Computed values

* (101) surface of α-cristobalite SiO2 with a single-silanol density of 4.9 nm⁻², In atom (bonded to 3 I, and to O of the surface) of intact adsorbed InI3, coverage 0.61 per nm²: r²SCAN+rVV10 smallest bond length d(In–I) 2.66 Å, max. In-I bond distance 2.69 Å, adsorbate–surface In–O bond length 2.26 Å, z coordinate relative to the highest non-hydrogen atom of the slab without adsorbate 2.1 Å